Relaxed structures from a DFT study of the reaction Si-O + H2S → Si-SH + H-O of one molecule with one Si-O bond in organosilicate glass (SiCOH) with one methyl group to three Si (modelled as Si30C10O55H30)

They can include metastable forms, forms that only their symmetry keeps from distorting, and reference structures, such as a clean host or a free molecule. Many lattices were held, and may come from another functional. Learned potentials proposed many of the starting structures, and made any amorphous part.

A cell of the film with the gas or its products, at a minimum along the reaction's path (10 C, 32 H, 55 O, 1 S and 30 Si atoms), relaxed in r2SCAN+rVV10:
128
Lattice="11.9512 -0.0943 0.067 -0.0942 12.1278 0.0674 0.0664 0.0679 11.9111" pbc="T T T"
Si 2.811 2.467 0.239
O 2.666 5.962 0.163
O 3.039 10.731 0.433
Si 9.591 11.804 0.375
O 8.799 3.676 0.66
Si 8.423 5.264 0.674
C 7.919 11.124 0.702
O 3.534 1.162 0.865
O 9.801 6.125 0.89
H 7.968 10.083 1.035
O 0.399 6.895 1.318
O 1.901 3.123 1.386
H 7.384 11.707 1.456
O 11.577 4.327 1.552
O 10.619 11.573 1.63
Si 2.867 11.885 1.552
Si 11.104 5.848 1.803
O 1.277 12.062 1.823
H 6.325 5.034 1.887
C 7.254 5.591 2.047
H 7.002 6.654 2.119
O 11.624 1.832 2.163
Si 0.518 3.286 2.174
Si 11.865 0.252 2.351
H 4.846 11.391 2.909
H 7.685 5.276 3.004
C 3.763 11.349 3.059
H 4.259 2.784 3.207
H 9.671 8.64 3.151
H 3.508 10.301 3.249
H 5.324 1.373 3.263
O 10.702 6.024 3.361
H 11.42 8.576 3.434
H 8.602 10.999 3.435
H 5.968 2.974 3.627
H 10.561 10.1 3.605
C 5.094 2.322 3.748
O 0.887 3.655 3.695
C 10.484 9.029 3.775
O 11.789 -0.057 3.933
H 5.528 5.827 3.885
H 3.503 11.931 3.947
H 8.07 0.414 3.971
H 7.006 11.068 4.194
C 8.027 11.465 4.237
S 2.224 8.27 4.424
H 5.033 7.24 4.819
O 2.751 5.078 4.871
Si 10.61 5.727 4.949
C 5.368 6.202 4.897
H 1.739 9.405 4.954
Si 1.301 4.388 5.064
O 10.814 2.072 5.227
O 9.666 4.437 5.247
H 1.559 7.513 5.311
Si 11.419 0.571 5.372
O 0.161 5.486 5.427
H 6.327 6.18 5.425
Si 4.74 2.199 5.549
Si 10.186 8.648 5.545
O 9.986 7.022 5.696
Si 4.121 5.192 5.767
O 3.312 1.476 5.903
Si 8.733 11.126 5.908
O 8.326 2.263 5.981
Si 9.759 3.013 6.021
O 4.681 3.71 6.141
O 8.901 9.506 6.129
O 10.227 11.751 6.119
O 0.811 0.725 6.2
O 5.884 1.349 6.322
O 1.415 3.308 6.262
O 11.482 9.063 6.442
H 4.442 9.087 6.45
Si 1.919 1.816 6.651
Si 7.381 1.324 6.925
O 7.789 11.899 6.997
H 4.3 10.742 7.064
O 3.723 5.871 7.173
C 4.458 9.697 7.358
O 10.253 3.222 7.543
O 1.676 9.316 7.818
H 5.449 9.621 7.814
Si 0.063 9.259 7.889
H 5.897 6.792 8.127
O 1.289 6.084 8.17
O 2.085 1.751 8.259
H 7.66 6.646 8.282
O 7.445 1.944 8.399
Si 2.875 6.139 8.493
Si 3.143 9.16 8.512
O 11.443 10.475 8.701
C 6.73 6.827 8.834
O 11.498 7.882 8.803
H 5.075 0.647 9.045
Si 10.705 3.746 9
O 10.777 5.365 9
O 3.284 7.612 9.02
Si 0.043 6.498 9.134
H 4.162 2.131 9.307
O 0.244 3.326 9.298
H 6.786 7.838 9.251
Si 1.108 1.987 9.534
O 6.411 4.092 9.562
O 0.068 0.768 9.664
C 4.993 1.534 9.684
Si 6.566 2.472 9.669
O 3.215 5.062 9.65
O 3.181 10.03 9.883
O 9.667 3.238 10.106
Si 11.617 11.249 10.104
Si 6.561 5.595 10.18
H 4.756 1.183 10.69
O 0.558 6.504 10.665
O 1.984 2.107 10.875
O 0.869 10.726 10.914
O 7.448 2.155 11.003
O 10.259 11.141 10.962
O 7.866 5.721 11.142
O 5.246 5.872 11.135
Si 3.787 5.185 11.169
Si 2.277 10.007 11.222
Si 8.944 2.621 11.414
O 3.95 3.674 11.745
O 1.97 8.511 11.732
H 7.4 11.224 11.688
Si 1.44 7.009 11.926
O 9.742 1.345 11.961

A cell of the film with the gas or its products, at a minimum along the reaction's path (10 C, 32 H, 55 O, 1 S and 30 Si atoms), relaxed in r2SCAN+rVV10:
128
Lattice="11.9512 -0.0943 0.067 -0.0942 12.1278 0.0674 0.0664 0.0679 11.9111" pbc="T T T"
O 2.482 5.84 0.251
O 2.903 10.707 0.274
C 8.065 11.158 0.27
Si 2.672 2.418 0.483
H 8.169 10.11 0.573
O 8.683 3.469 0.695
Si 8.286 5.05 0.853
O 3.352 1.049 1.01
O 9.649 5.931 1.075
O 10.778 11.522 1.07
H 7.588 11.708 1.088
O 0.219 6.87 1.268
O 11.606 4.255 1.525
Si 2.769 11.691 1.56
O 2.036 3.176 1.754
O 11.744 1.735 1.942
Si 11.042 5.73 1.862
Si 11.76 0.137 2.112
H 6.195 4.842 2.124
O 1.221 11.783 2.069
Si 0.502 3.222 2.221
C 7.164 5.324 2.282
H 6.987 6.398 2.401
H 5.137 2.669 2.484
H 4.861 10.903 2.552
H 5.74 1.051 2.845
C 3.824 10.995 2.89
H 9.539 8.407 3.107
H 3.464 9.987 3.127
C 5.694 2.078 3.217
H 7.592 4.946 3.217
H 6.716 2.471 3.267
H 11.297 8.437 3.316
H 10.38 9.932 3.442
H 8.426 10.774 3.381
O 10.8 5.868 3.458
O 10.949 12.028 3.611
C 10.357 8.869 3.672
O 0.575 3.524 3.791
H 3.795 11.591 3.804
H 7.989 0.24 3.862
H 4.999 6.463 3.887
H 6.87 10.957 4.216
C 7.911 11.302 4.184
O 3.353 1.604 4.783
Si 4.901 2.178 4.865
O 2.537 4.971 4.864
Si 11.18 0.509 5.033
Si 10.564 5.593 5.04
C 4.894 6.53 4.974
Si 1.164 4.168 5.142
O 10.637 2.023 5.212
H 4.348 7.452 5.202
O 0.821 0.572 5.268
O 9.495 4.389 5.286
O 4.836 3.708 5.396
H 5.896 6.605 5.409
Si 10.177 8.562 5.476
Si 3.984 5.076 5.619
O 0.013 5.194 5.66
O 9.983 6.947 5.714
Si 2.084 1.432 5.792
Si 8.665 11.047 5.854
O 5.742 1.284 5.971
O 8.174 2.251 6.038
O 10.155 11.71 6.033
O 1.51 2.923 6.148
Si 9.623 2.962 6.053
O 8.925 9.441 6.121
O 11.566 8.971 6.226
H 4.421 9.955 6.411
Si 7.152 1.251 6.807
O 7.661 11.854 6.889
H 4.143 0.453 7.002
O 3.698 5.196 7.211
H 5.45 8.773 7.24
S 2.864 0.181 7.328
C 4.719 9.574 7.392
O 1.874 9.086 7.514
O 10.179 3.162 7.56
Si 0.263 9.181 7.625
H 5.235 10.381 7.922
O 1.316 5.945 8.136
H 5.881 6.387 8.182
O 6.942 1.809 8.293
Si 3.271 8.948 8.349
O 11.789 10.51 8.33
H 2.685 1.937 8.353
Si 2.906 5.874 8.428
H 7.626 6.344 8.505
O 11.653 7.896 8.649
O 3.472 7.37 8.68
O 10.744 5.419 8.846
O 2.293 2.655 8.886
Si 10.528 3.818 8.999
Si 0.066 6.48 9.027
C 6.643 6.531 8.951
H 6.616 7.576 9.275
O 0.475 0.747 9.38
H 5.043 0.226 9.604
O 11.853 3.209 9.675
Si 11.815 11.269 9.749
Si 1.052 2.199 9.8
Si 6.372 2.256 9.761
O 6.175 3.874 9.808
O 3.143 5.037 9.768
O 3.148 9.72 9.782
H 3.98 1.62 9.867
O 9.316 3.522 10.014
C 4.938 1.179 10.135
Si 6.404 5.396 10.372
O 10.338 11.28 10.4
O 0.48 6.482 10.594
O 0.831 10.574 10.7
O 7.483 1.914 10.903
Si 2.218 9.863 11.097
H 4.931 0.956 11.203
O 1.549 2.148 11.346
Si 8.889 2.61 11.285
Si 3.648 5.083 11.289
O 5.11 5.765 11.323
H 7.468 11.271 11.314
O 7.683 5.565 11.359
O 9.927 1.416 11.562
O 1.907 8.415 11.735
O 3.808 3.546 11.808
Si 9.783 11.922 11.789
Si 1.307 6.934 11.911

A cell of the film after the reaction (10 C, 32 H, 55 O, 1 S and 30 Si atoms), relaxed in r2SCAN+rVV10:
128
Lattice="11.9512 -0.0943 0.067 -0.0942 12.1278 0.0674 0.0664 0.0679 11.9111" pbc="T T T"
O 2.476 5.838 0.122
O 2.915 10.674 0.353
C 8.074 11.167 0.355
Si 2.643 2.422 0.472
O 8.672 3.447 0.699
H 8.163 10.126 0.684
Si 8.283 5.03 0.839
O 3.308 1.055 1.013
O 9.653 5.907 1.04
O 10.803 11.498 1.136
H 7.596 11.742 1.154
O 0.233 6.812 1.253
O 11.569 4.211 1.564
Si 2.785 11.692 1.61
O 2.044 3.233 1.727
Si 11.031 5.703 1.855
O 11.815 1.705 1.977
H 6.198 4.864 2.125
O 1.245 11.735 2.14
Si 11.794 0.112 2.174
Si 0.523 3.215 2.249
C 7.175 5.333 2.272
H 7.018 6.411 2.385
H 5.036 2.754 2.523
H 4.919 10.993 2.588
H 5.66 1.131 2.823
C 3.883 11.058 2.936
H 9.588 8.418 3.097
C 5.612 2.145 3.226
H 7.602 4.954 3.208
H 3.556 10.044 3.191
H 6.632 2.543 3.266
H 11.345 8.446 3.303
O 10.771 5.879 3.444
H 10.429 9.944 3.415
H 8.504 10.83 3.372
C 10.406 8.884 3.656
O 10.984 12.026 3.673
O 0.618 3.517 3.815
H 5.032 6.424 3.791
H 3.845 11.67 3.839
H 8.052 0.292 3.855
H 6.937 11.003 4.189
C 7.977 11.352 4.171
O 3.307 1.667 4.845
O 2.544 5.004 4.845
Si 4.866 2.198 4.904
C 4.919 6.538 4.872
Si 10.558 5.622 5.034
Si 11.207 0.555 5.076
H 4.368 7.466 5.054
O 10.633 2.067 5.188
Si 1.176 4.203 5.158
O 0.84 0.663 5.316
O 9.489 4.426 5.306
H 5.917 6.635 5.312
O 4.834 3.734 5.45
Si 10.22 8.598 5.462
Si 4 5.118 5.577
O 0.018 5.238 5.637
O 10.004 6.986 5.708
O 5.755 1.292 5.938
Si 2.083 1.512 5.925
Si 8.703 11.087 5.853
O 8.17 2.26 6.023
Si 9.609 2.981 6.044
O 8.972 9.479 6.1
O 10.177 11.771 6.088
O 1.509 3.019 6.237
O 11.612 9.007 6.216
H 4.525 9.45 6.371
H 2.873 11.454 6.556
Si 7.142 1.25 6.782
O 7.663 11.856 6.873
O 3.709 5.341 7.162
S 2.879 0.279 7.441
C 4.714 9.535 7.446
O 10.162 3.155 7.556
O 1.871 9.12 7.602
Si 0.251 9.206 7.642
H 5.596 8.928 7.676
H 4.963 10.579 7.655
O 1.301 5.976 8.112
H 5.941 6.347 8.121
O 6.959 1.795 8.277
Si 2.888 5.927 8.399
H 7.682 6.185 8.425
Si 3.271 8.965 8.432
O 11.731 10.503 8.369
O 11.611 7.899 8.616
O 10.723 5.419 8.811
O 3.43 7.383 8.816
O 2.361 2.43 8.887
C 6.719 6.439 8.883
H 2.8 3.288 9.04
Si 10.553 3.813 8.977
Si 0.031 6.492 8.995
H 6.774 7.484 9.206
O 0.373 0.771 9.399
O 11.94 3.257 9.578
O 3.127 4.915 9.649
H 4.059 1.366 9.732
H 5.263 0.081 9.786
Si 1.046 2.171 9.791
Si 6.406 2.19 9.756
O 6.175 3.808 9.811
Si 11.791 11.273 9.778
O 3.195 9.746 9.854
O 9.4 3.497 10.05
C 5.015 1.08 10.166
Si 6.42 5.341 10.32
O 10.335 11.236 10.477
O 0.441 6.494 10.561
O 0.874 10.636 10.708
O 7.545 1.873 10.877
Si 2.225 9.883 11.141
H 4.917 1.002 11.249
Si 3.634 5.049 11.197
O 5.081 5.75 11.195
O 1.505 2.158 11.349
Si 8.93 2.58 11.301
O 7.66 5.53 11.349
H 7.486 11.267 11.391
O 9.968 1.397 11.623
O 3.778 3.521 11.734
O 1.857 8.425 11.731
Si 1.284 6.931 11.871
Si 9.802 11.902 11.862

A cell of the film after the gas was taken out (10 C, 30 H, 55 O and 30 Si atoms), relaxed in r2SCAN+rVV10:
125
Lattice="11.9512 -0.0943 0.067 -0.0942 12.1278 0.0674 0.0664 0.0679 11.9111" pbc="T T T"
O 2.656 5.931 0.183
Si 2.808 2.438 0.257
Si 9.582 11.801 0.351
O 3.029 10.702 0.471
C 7.9 11.131 0.644
O 8.815 3.663 0.671
Si 8.425 5.248 0.685
O 3.527 1.129 0.885
O 9.799 6.123 0.88
H 7.94 10.09 0.979
O 0.398 6.91 1.331
O 1.892 3.086 1.403
H 7.359 11.717 1.392
O 11.598 4.345 1.533
O 10.559 11.593 1.65
Si 2.806 11.871 1.567
O 1.206 12.092 1.737
Si 11.099 5.854 1.798
H 6.334 5.016 1.913
C 7.264 5.575 2.066
H 7.013 6.638 2.128
O 11.577 1.863 2.168
Si 0.508 3.295 2.178
Si 11.821 0.281 2.337
H 7.698 5.267 3.024
H 4.33 2.644 3.126
H 9.796 8.669 3.114
H 4.626 11.173 3.075
C 3.545 11.326 3.154
H 5.348 1.208 3.296
O 10.682 6.02 3.352
H 3.092 10.36 3.409
H 8.7 11.044 3.405
H 11.525 8.554 3.469
H 6.039 2.811 3.552
H 10.704 10.101 3.617
C 5.144 2.196 3.708
O 0.876 3.676 3.697
C 10.589 9.032 3.776
O 11.804 -0.026 3.921
H 8.152 0.454 3.936
H 5.487 6.011 3.871
H 3.341 12.015 3.978
H 7.082 11.109 4.119
C 8.103 11.503 4.195
O 2.738 5.124 4.847
H 4.846 7.367 4.799
Si 10.596 5.742 4.945
C 5.278 6.365 4.883
Si 1.294 4.431 5.057
O 10.813 2.095 5.216
O 9.653 4.455 5.258
Si 11.438 0.603 5.362
O 0.148 5.519 5.416
H 6.229 6.442 5.42
Si 4.772 2.215 5.508
Si 10.224 8.659 5.536
Si 4.115 5.234 5.726
O 9.969 7.043 5.678
O 3.328 1.551 5.901
Si 8.769 11.152 5.88
O 8.328 2.28 5.991
Si 9.761 3.029 6.023
O 4.762 3.767 5.985
O 8.936 9.531 6.088
O 10.259 11.775 6.123
O 0.834 0.775 6.18
O 5.885 1.384 6.343
O 1.42 3.362 6.266
O 11.514 9.047 6.445
H 4.498 9.051 6.48
Si 1.93 1.871 6.646
Si 7.389 1.331 6.927
O 7.797 11.907 6.959
H 4.32 10.708 7.079
O 3.728 5.799 7.186
C 4.489 9.669 7.384
O 10.268 3.224 7.542
O 1.71 9.296 7.839
H 5.479 9.607 7.844
Si 0.096 9.243 7.888
H 5.89 6.78 8.146
O 1.299 6.057 8.188
O 2.088 1.79 8.255
H 7.653 6.641 8.307
O 7.458 1.919 8.416
Si 2.885 6.098 8.503
Si 3.172 9.125 8.536
O 11.469 10.462 8.695
O 11.525 7.874 8.81
C 6.72 6.815 8.855
H 5.075 0.633 9.043
Si 10.701 3.748 9.005
O 10.779 5.366 9.003
O 3.312 7.57 9.021
Si 0.053 6.487 9.142
H 4.16 2.11 9.326
O 0.229 3.317 9.329
H 6.769 7.823 9.28
Si 1.113 1.987 9.539
O 6.399 4.076 9.559
O 0.095 0.749 9.655
C 4.996 1.513 9.69
Si 6.566 2.456 9.674
O 3.213 5.027 9.671
O 3.228 9.988 9.912
O 9.639 3.255 10.095
Si 11.644 11.231 10.099
Si 6.55 5.573 10.192
H 4.767 1.154 10.696
O 0.556 6.488 10.68
O 1.994 2.095 10.879
O 0.899 10.699 10.897
O 7.439 2.159 11.018
O 10.292 11.121 10.969
Si 3.78 5.154 11.19
O 7.853 5.692 11.156
O 5.238 5.846 11.152
Si 2.299 9.98 11.235
Si 8.942 2.622 11.408
H 7.394 11.233 11.623
O 1.989 8.484 11.742
O 3.951 3.647 11.775
O 9.753 1.339 11.915
Si 1.441 6.991 11.936

A cell of the film with the gas or its products, at a minimum along the reaction's path (10 C, 32 H, 55 O, 1 S and 30 Si atoms), relaxed in r2SCAN+rVV10:
128
Lattice="12.0529 -0.1665 0.149 -0.1665 11.8521 0.194 0.1479 0.1981 12.4905" pbc="T T T"
O 10.276 0.077 0.25
O 3.803 9.082 0.527
C 8.38 9.456 0.521
H 9.462 9.592 0.538
H 2.869 3.888 0.64
O 4.243 1.11 0.7
Si 2.66 1.465 0.818
Si 8.693 5.355 0.814
H 7.931 10.308 1.033
H 8.135 8.56 1.096
O 6.683 2.018 1.187
O 5.662 7.316 1.15
C 2.377 3.205 1.342
H 10.233 7.208 1.296
H 1.308 3.443 1.364
O 9.339 2.146 1.534
Si 10.094 0.731 1.711
Si 5.475 1.091 1.722
H 2.773 6.302 1.671
Si 4.389 8.154 1.73
O 1.937 0.406 1.846
O 7.876 4.301 1.753
C 9.669 6.477 1.883
Si 7.9 2.719 2.003
O 5.858 11.433 2.141
H 2.795 3.39 2.337
H 10.382 5.867 2.448
C 3.116 7.023 2.419
O 11.51 0.974 2.462
H 9.046 7.017 2.603
O 8.997 11.576 2.741
H 2.248 7.589 2.772
Si 0.725 0.312 2.917
O 4.95 9.082 2.947
O 4.933 1.643 3.16
H 3.525 6.464 3.267
H 11.684 7.574 3.304
Si 5.715 10.411 3.4
O 0.076 10.639 3.379
O 7.723 2.372 3.558
O 7.206 10.07 3.946
Si 8.576 10.912 4.15
O 1.197 0.933 4.321
C 11.686 7.814 4.369
Si 4.937 0.94 4.63
H 0.62 7.733 4.624
O 9.73 9.899 4.612
O 4.889 11.184 4.574
Si 11.333 9.59 4.653
H 1.671 3.733 4.896
H 10.947 7.175 4.862
O 8.527 0.286 5.006
Si 7.748 1.715 5.021
O 3.607 1.34 5.4
H 6.2 7.77 5.437
O 6.213 1.468 5.481
Si 2.006 1.456 5.625
C 1.532 3.214 5.851
H 6.857 6.205 5.946
O 8.495 2.777 5.955
H 5.114 6.506 6.041
H 0.478 3.309 6.13
O 11.824 10.035 6.135
C 6.101 6.964 6.17
H 2.135 3.727 6.604
O 1.708 0.513 6.91
H 11.854 6.824 7.137
Si 8.875 3.228 7.447
O 9.661 4.638 7.408
H 0.617 5.491 7.491
Si 11.288 10.153 7.652
O 10.428 11.504 7.842
Si 6.31 7.597 7.881
O 3.153 10.341 7.921
C 12.02 6.136 7.971
O 7.737 8.375 8.021
O 10.353 8.888 7.997
O 9.816 2.082 8.108
O 5.123 8.65 8.231
O 8.048 0.093 8.305
O 7.515 3.351 8.309
H 3.583 4.973 8.272
Si 1.881 11.288 8.251
O 0.554 10.362 8.449
Si 9.594 0.536 8.531
Si 10.414 5.5 8.587
H 0.49 6.856 8.608
Si 9.121 8.271 8.847
Si 4.402 9.928 8.885
O 5.389 11.21 8.943
H 2.263 2.611 8.999
O 6.283 6.361 8.951
H 3.284 6.548 9.021
S 1.015 3.1 9.058
O 9.462 6.714 9.097
C 3.6 5.518 9.222
O 2.412 0.194 9.446
Si 6.695 11.858 9.623
Si 7.075 3.031 9.838
O 10.564 4.496 9.851
H 2.855 5.057 9.873
Si 5.286 5.53 9.936
O 6.555 1.505 9.963
O 9.838 0.39 10.124
O 5.874 4.034 10.197
O 8.993 9.095 10.232
H 1.088 3.26 10.386
O 3.877 9.536 10.363
H 1.284 7.92 10.698
O 0.184 0.291 10.792
O 8.373 3.243 10.796
Si 1.776 0.182 10.933
O 7.162 10.94 10.861
Si 9.894 3.729 11.097
Si 10.851 0.839 11.289
O 6.664 8.421 11.27
Si 7.85 9.543 11.315
O 10.855 2.456 11.402
O 5.255 6.241 11.408
H 2.511 6.948 11.534
C 1.916 7.865 11.591
Si 2.986 9.359 11.708
O 2.25 1.46 11.797
O 2.038 10.674 11.878
Si 6.374 7.115 12.179
O 9.876 4.735 12.355
O 7.76 6.305 12.359
H 1.255 7.794 12.462

A cell of the film with the gas or its products, at a minimum along the reaction's path (10 C, 32 H, 55 O, 1 S and 30 Si atoms), relaxed in r2SCAN+rVV10:
128
Lattice="12.0529 -0.1665 0.149 -0.1665 11.8521 0.194 0.1479 0.1981 12.4905" pbc="T T T"
O 10.923 0.564 0.257
O 3.548 9.043 0.623
O 4.204 1.314 0.651
C 2.026 3.105 0.707
H 0.937 3.201 0.729
Si 2.575 1.352 0.755
Si 8.616 5.576 0.906
O 5.249 7.093 1.006
H 8.735 9.401 1.031
O 6.734 2.023 1.114
O 9.419 2.224 1.538
Si 5.461 1.152 1.624
H 2.438 3.631 1.577
O 7.883 4.325 1.643
Si 10.341 0.867 1.711
H 10.158 7.309 1.745
Si 4.236 8.111 1.766
Si 7.916 2.758 1.94
O 5.769 11.455 1.933
H 2.408 6.501 2.14
O 2.072 0.657 2.154
C 9.466 6.584 2.178
O 9.187 11.575 2.459
O 11.558 1.158 2.735
H 10.033 5.921 2.839
H 8.747 7.133 2.797
C 3.024 7.159 2.761
O 5.095 9.04 2.788
Si 0.809 0.509 3.146
O 5.01 1.647 3.112
Si 5.772 10.428 3.189
H 2.362 7.846 3.296
H 11.906 7.638 3.417
O 7.735 2.451 3.491
H 3.545 6.543 3.501
O 0.211 10.8 3.46
O 7.306 10.162 3.644
Si 8.692 10.954 3.881
O 9.795 9.907 4.383
O 4.966 11.135 4.42
Si 5.013 0.881 4.548
C 11.82 7.937 4.465
O 1.184 1.116 4.584
Si 11.394 9.712 4.639
O 8.67 0.326 4.745
H 0.717 7.884 4.812
Si 7.82 1.704 4.91
H 11.04 7.323 4.927
H 5.573 8.235 5.343
O 3.709 1.25 5.375
O 6.317 1.354 5.394
H 6.139 6.557 5.411
H 2.01 3.878 5.71
Si 2.164 1.426 5.837
O 8.522 2.761 5.875
C 5.577 7.326 5.951
H 4.54 6.988 6.051
O 11.711 10.265 6.123
C 1.823 3.111 6.468
H 0.774 3.176 6.778
H 0.011 6.71 6.817
O 1.917 0.344 7.01
H 2.442 3.328 7.344
O 9.713 4.633 7.286
Si 8.951 3.207 7.354
O 7.839 8.187 7.448
Si 6.308 7.646 7.601
Si 11.332 10.149 7.681
H 0.714 5.427 7.82
C 0.018 6.271 7.818
O 9.935 2.069 7.935
O 10.367 8.878 7.884
H 3.576 5.238 7.967
O 3.356 10.205 8.021
O 10.559 11.468 8.164
O 7.628 3.311 8.271
O 0.685 10.109 8.324
Si 2.01 11.058 8.3
O 5.466 8.754 8.424
O 8.139 0.171 8.464
Si 10.403 5.538 8.464
O 6.321 6.298 8.529
H 0.39 7.032 8.511
Si 9.033 8.252 8.54
Si 9.695 0.635 8.649
H 3.224 6.726 8.854
O 9.419 6.737 8.943
C 3.581 5.697 8.961
Si 4.569 9.907 9.075
O 5.461 11.253 9.255
Si 6.97 0.116 9.615
H 1.462 1.793 9.55
H 2.869 5.148 9.586
Si 5.297 5.639 9.616
Si 7.028 3.179 9.767
O 10.485 4.586 9.779
O 8.565 9.104 9.818
O 2.239 11.73 9.757
O 5.705 4.082 9.865
O 6.658 1.639 10.083
S 0.606 2.681 10.077
O 9.935 0.809 10.234
O 3.95 9.359 10.467
H 1.766 7.062 10.683
O 8.136 3.768 10.81
O 5.446 6.414 11.037
O 11.933 11.544 11.015
Si 11.277 1.109 11.13
Si 9.679 4.162 11.076
O 7.362 11.118 11.063
Si 7.945 9.612 11.241
Si 1.435 11.467 11.152
C 2.279 7.253 11.629
O 6.637 8.707 11.596
O 1.654 9.946 11.626
O 10.442 2.835 11.68
Si 2.946 8.968 11.688
H 3.034 6.479 11.777
O 2.189 0.635 12.043
Si 6.276 7.236 12.145
H 2.532 3.798 12.291
O 9.825 5.21 12.294
H 10.006 10.309 12.345
H 1.526 7.161 12.422
H 9.785 8.561 12.39
O 7.671 6.537 12.505
C 9.267 9.518 12.501
H 10.138 2.745 12.625

A cell of the film after the reaction (10 C, 32 H, 55 O, 1 S and 30 Si atoms), relaxed in r2SCAN+rVV10:
128
Lattice="12.0529 -0.1665 0.149 -0.1665 11.8521 0.194 0.1479 0.1981 12.4905" pbc="T T T"
O 10.924 0.564 0.259
O 3.55 9.021 0.64
O 4.205 1.306 0.652
C 2.039 3.113 0.705
H 0.95 3.217 0.716
Si 2.577 1.357 0.761
Si 8.608 5.57 0.894
O 5.278 7.091 1.008
H 8.731 9.416 1.029
O 6.736 2.011 1.113
O 9.416 2.224 1.535
Si 5.463 1.141 1.624
H 2.446 3.638 1.578
O 7.87 4.321 1.632
Si 10.346 0.873 1.713
H 10.125 7.319 1.743
Si 4.255 8.092 1.775
Si 7.913 2.755 1.937
O 5.768 11.444 1.933
O 2.077 0.673 2.167
H 2.472 6.434 2.15
C 9.434 6.59 2.171
O 9.201 11.576 2.469
O 11.564 1.179 2.732
H 9.998 5.933 2.842
C 3.07 7.108 2.771
H 8.703 7.136 2.779
O 5.105 9.03 2.798
O 5.013 1.639 3.111
Si 0.808 0.525 3.151
Si 5.778 10.421 3.192
H 2.393 7.771 3.314
H 11.922 7.663 3.387
O 7.735 2.456 3.49
H 3.615 6.504 3.504
O 0.201 10.818 3.458
O 7.315 10.162 3.645
Si 8.698 10.958 3.887
C 11.831 7.947 4.438
O 9.798 9.913 4.402
O 4.974 11.129 4.424
Si 5.016 0.875 4.549
O 1.178 1.122 4.595
Si 11.399 9.718 4.637
O 8.67 0.332 4.747
H 0.727 7.892 4.786
Si 7.819 1.71 4.909
H 11.054 7.323 4.891
O 3.708 1.24 5.372
O 6.317 1.358 5.394
H 6.122 6.567 5.413
H 5.566 8.248 5.351
H 2.04 3.877 5.722
Si 2.168 1.424 5.843
O 8.525 2.765 5.873
C 5.566 7.338 5.956
H 4.527 7.006 6.058
O 11.731 10.256 6.123
C 1.842 3.111 6.478
H 0.792 3.186 6.783
H -0.011 6.723 6.801
O 1.924 0.343 7.018
O 9.697 4.642 7.296
Si 8.937 3.214 7.356
H 2.458 3.318 7.358
O 7.834 8.187 7.453
Si 6.302 7.648 7.606
Si 11.33 10.155 7.677
H 0.707 5.442 7.796
C 0.008 6.284 7.802
O 10.36 8.886 7.875
O 9.918 2.081 7.953
H 3.568 5.234 7.964
O 3.345 10.194 8.036
O 10.55 11.479 8.14
O 7.602 3.315 8.256
O 0.674 10.119 8.336
Si 2.005 11.058 8.311
O 5.464 8.753 8.437
O 8.131 0.171 8.463
Si 10.398 5.547 8.466
O 6.312 6.295 8.526
H 0.385 7.046 8.492
Si 9.03 8.261 8.54
Si 9.687 0.635 8.647
H 3.211 6.723 8.848
C 3.57 5.695 8.958
O 9.42 6.748 8.951
Si 4.564 9.904 9.085
O 5.451 11.256 9.255
Si 6.961 0.12 9.613
H 1.465 1.785 9.559
H 2.859 5.145 9.582
Si 5.286 5.641 9.615
Si 7.019 3.184 9.759
O 10.496 4.598 9.781
O 8.57 9.124 9.813
O 2.242 11.727 9.769
O 5.696 4.087 9.872
O 6.651 1.644 10.078
S 0.602 2.671 10.076
O 9.937 0.786 10.232
O 3.954 9.36 10.483
H 1.761 7.059 10.69
O 8.139 3.774 10.789
O 5.43 6.424 11.032
O 11.935 11.534 11.022
Si 11.275 1.097 11.13
Si 9.68 4.161 11.069
O 7.351 11.124 11.063
Si 7.944 9.621 11.238
Si 1.437 11.463 11.165
C 2.276 7.249 11.636
O 6.643 8.705 11.587
O 1.662 9.945 11.644
O 10.429 2.824 11.667
Si 2.95 8.961 11.702
H 3.03 6.472 11.782
O 2.18 0.637 12.056
Si 6.282 7.234 12.132
H 2.558 3.802 12.292
O 9.829 5.196 12.298
H 10.006 10.315 12.342
H 1.525 7.159 12.43
H 9.779 8.569 12.394
O 7.674 6.518 12.467
C 9.263 9.528 12.5
H 10.125 2.735 12.612
